First-principles data

With r²SCAN, we obtain for La4Bi3Te (space group No. 139) a phonon-limited resistivity at 300 K along the best direction in r2SCAN of 29.56 μΩ cm. Calculations on Na2ZrN2 (space group P-3m1) with r²SCAN yield a phonon-limited resistivity at 300 K along the best direction in r2SCAN of 20.74 μΩ cm. Calculations on ordered Hf0.2Zr0.8C (space group No. 166) with r²SCAN yield a phonon-limited resistivity at 300 K along the best direction in r2SCAN of 17.27 μΩ cm, a ratio of the highest to the lowest resistivity by direction in r2SCAN of 1.01, a phonon-limited resistivity at 77 K by Ziman's formula in r2SCAN of 0.95 μΩ cm, a rise of the phonon-limited resistivity with temperature at 300 K of 0.505 % per K, a Drude lifetime of the electrons at 300 K in r2SCAN of 25.7 fs and a plasma energy in r2SCAN of 3.31 eV. With r²SCAN, we obtain for K3Pt4Cd4 (space group I-43m) a phonon-limited resistivity at 300 K along the best direction in r2SCAN of 35.17 μΩ cm. Calculations on Y2IrZn (space group No. 11) with r²SCAN yield a phonon-limited resistivity at 300 K along the best direction in r2SCAN of 33.92 μΩ cm. Calculations on rock salt SnAs with r²SCAN yield a phonon-limited resistivity at 300 K along the best direction in r2SCAN of 9.36 μΩ cm, a ratio of the highest to the lowest resistivity by direction in r2SCAN of 1.00, a phonon-limited resistivity at 77 K by Ziman's formula in r2SCAN of 1.69 μΩ cm, a rise of the phonon-limited resistivity with temperature at 300 K in r2SCAN of 0.351 % per K, a Drude lifetime of the electrons at 300 K in r2SCAN of 6.7 fs and a plasma energy in r2SCAN of 8.80 eV. Calculations on Ag8Sn3 (space group C2/m) with r²SCAN yield a phonon-limited resistivity at 300 K along the best direction in r2SCAN of 12.40 μΩ cm. Calculations on thiospinel CuRh2S4 with r²SCAN yield a phonon-limited resistivity at 300 K along the best direction in r2SCAN of 206.59 μΩ cm, a ratio of the highest to the lowest resistivity by direction in r2SCAN of 1.00, a phonon-limited resistivity at 77 K by Ziman's formula in r2SCAN of 31.41 μΩ cm, a rise of the phonon-limited resistivity with temperature at 300 K in r2SCAN of 0.374 % per K, a Drude lifetime of the electrons at 300 K in r2SCAN of 6.6 fs and a plasma energy in r2SCAN of 1.90 eV. With r²SCAN, we obtain for Zr4CuO2 (space group No. 63) a phonon-limited resistivity at 300 K along the best direction in r2SCAN of 40.51 μΩ cm. Calculations on Sc5AsTe5 (space group No. 12) with r²SCAN yield a phonon-limited resistivity at 300 K along the best direction in r2SCAN of 35.72 μΩ cm. With r²SCAN, we obtain for Pd4ZnAl3 (space group R3) a phonon-limited resistivity at 300 K along the best direction in r2SCAN of 13.91 μΩ cm, a ratio of the highest to the lowest resistivity by direction in r2SCAN of 1.03, a phonon-limited resistivity at 77 K by Ziman's formula in r2SCAN of 2.13 μΩ cm, a rise of the phonon-limited resistivity with temperature at 300 K in r2SCAN of 0.369 % per K, a Drude lifetime of the electrons at 300 K in r2SCAN of 10.9 fs and a plasma energy in r2SCAN of 5.66 eV. With r²SCAN, we obtain for Ti2GaGe3 (space group Amm2) a phonon-limited resistivity at 300 K along the best direction in r2SCAN of 13.31 μΩ cm, a ratio of the highest to the lowest resistivity by direction in r2SCAN of 2.98, a phonon-limited resistivity at 77 K by Ziman's formula in r2SCAN of 2.61 μΩ cm, a rise of the phonon-limited resistivity with temperature at 300 K in r2SCAN of 0.381 % per K, a Drude lifetime of the electrons at 300 K in r2SCAN of 18.9 fs and a plasma energy in r2SCAN of 3.42 eV. Calculations on ZrTi2Ni (space group No. 63) with r²SCAN yield a phonon-limited resistivity at 300 K along the best direction in r2SCAN of 36.27 μΩ cm, a ratio of the highest to the lowest resistivity by direction in r2SCAN of 2.31, a phonon-limited resistivity at 77 K by Ziman's formula in r2SCAN of 7.13 μΩ cm, a rise of the phonon-limited resistivity with temperature at 300 K in r2SCAN of 0.365 % per K, a Drude lifetime of the electrons at 300 K in r2SCAN of 11.8 fs and a plasma energy in r2SCAN of 2.97 eV. Calculations on Sc3GeN2 (space group P63/mmc) with r²SCAN yield a phonon-limited resistivity at 300 K along the best direction in r2SCAN of 23.23 μΩ cm, a ratio of the highest to the lowest resistivity by direction in r2SCAN of 9.51, a phonon-limited resistivity at 77 K by Ziman's formula in r2SCAN of 6.84 μΩ cm, a rise of the phonon-limited resistivity with temperature at 300 K in r2SCAN of 0.356 % per K, a Drude lifetime of the electrons at 300 K in r2SCAN of 11.1 fs and a plasma energy in r2SCAN of 3.64 eV. Calculations on CuSbAs2 (space group No. 31) with r²SCAN yield a phonon-limited resistivity at 300 K along the best direction in r2SCAN of 24.87 μΩ cm, a ratio of the highest to the lowest resistivity by direction in r2SCAN of 2.84, a phonon-limited resistivity at 77 K by Ziman's formula in r2SCAN of 6.74 μΩ cm, a rise of the phonon-limited resistivity with temperature at 300 K in r2SCAN of 0.356 % per K, a Drude lifetime of the electrons at 300 K in r2SCAN of 56.1 fs and a plasma energy in r2SCAN of 1.52 eV. Calculations on C15 LaMg2 (space group No. 227) with r²SCAN yield a phonon-limited resistivity at 300 K along the best direction in r2SCAN of 54.01 μΩ cm. With r²SCAN, we obtain for Hf6C5 (space group C2/m) a phonon-limited resistivity at 300 K along the best direction in r2SCAN of 14.80 μΩ cm and a product of density and phonon-limited resistivity at 300 K of 215.7 μΩ cm g/cm³. With r²SCAN, we obtain for Sc3Cu4Ge4 (space group No. 71) a phonon-limited resistivity at 300 K along the best direction in r2SCAN of 13.90 μΩ cm and a product of density and phonon-limited resistivity at 300 K of 128.9 μΩ cm g/cm³. Calculations on ScNiSi (space group No. 62) with r²SCAN yield a phonon-limited resistivity at 300 K along the best direction in r2SCAN of 20.32 μΩ cm. Calculations on V2GaC MAX phase with r²SCAN yield a phonon-limited resistivity at 300 K along the best direction in r2SCAN of 17.50 μΩ cm. With r²SCAN, we obtain for Zr2SnC MAX phase (space group No. 194) a phonon-limited resistivity at 300 K along the best direction in r2SCAN of 14.10 μΩ cm. With r²SCAN, we obtain for MoPt2-type WPt2 a phonon-limited resistivity at 300 K along the best direction in r2SCAN of 9.26 μΩ cm, a ratio of the highest to the lowest resistivity by direction in r2SCAN of 3.96, a phonon-limited resistivity at 77 K by Ziman's formula in r2SCAN of 2.89 μΩ cm, a rise of the phonon-limited resistivity with temperature at 300 K in r2SCAN of 0.352 % per K, a Drude lifetime of the electrons at 300 K in r2SCAN of 8.2 fs and a plasma energy in r2SCAN of 6.09 eV. With r²SCAN, we obtain for Sr3In11 (space group No. 71) a phonon-limited resistivity at 300 K along the best direction in r2SCAN of 34.80 μΩ cm. Calculations on Li4Sn (space group No. 166) with r²SCAN yield a phonon-limited resistivity at 300 K along the best direction in r2SCAN of 34.96 μΩ cm.